DFT results

antiparallel bilayer CdI$_2$-type ZnI$_2$, sliding AbC AcB → AbC BaC, stacking written from the bottom layer up, anion sites capitalized by DFT (LDA) (remark: not checked against measurements) → C$_{11}$ (2D, monolayer) 42.5 N/m, C$_{12}$ (2D, monolayer) 14.8 N/m